First-principles data

## Li4CaBi2 (space group R-3m)
Boltzmann transport in two models of scattering (r2SCAN's bands fitted to HSE06's, with spin-orbit coupling) results
two-signed Seebeck coefficient at 600 K: 0 μV/K

## TiSe3 (space group Cmcm), temperature: 600, doping: 21
r2SCAN meta-GGA results
two-signed Seebeck coefficient at 600 K: 59 μV/K